Simulation summary

crystal	system	method	remark	log10 of an upper bound on the fraction of collisions that lead to reaction at 100 °C in the high-pressure limit	log10 of an upper bound on the fraction of collisions that lead to reaction at 200 °C in the high-pressure limit	log10 of an upper bound on the fraction of collisions that lead to reaction at 300 °C in the high-pressure limit	log10 of an upper bound on the fraction of collisions that lead to reaction at 400 °C in the high-pressure limit
the gas-phase protolysis Ni(acac)2 + (CH3)3CNH2 → Ni((CH3)3CNH)(acac) + Hacac	Hacac: acetylacetone (enol), acac: acetylacetonate	collision-limit rate theory on ωB97M-V//ωB97X-D3(BJ)	this method missed its lab check on rates; no saddle was found, and the real rate may be far lower; a ground state's spin is unsure	-16.2	-12.7	-10.5	-8.9
the gas-phase protolysis Rh(OH)Cl2 + H2O → Rh(OH)2Cl + HCl	-	collision-limit rate theory on ωB97M-V//ωB97X-D3(BJ)	this method missed its lab check on rates; no saddle was found, and the real rate may be far lower; a ground state's spin is unsure	-6.3	-5.1	-4.3	-3.7
Sc(C2H5)2Br + Zn(C2H5)2 → Sc(C2H5)3 + Zn(C2H5)Br (gas-phase ligand exchange)	-	collision-limit rate theory on ωB97M-V//ωB97X-D3(BJ)	not checked against measurements; no saddle was found, and the real rate may be far lower	-9.5	-7.4	-6.1	-5.1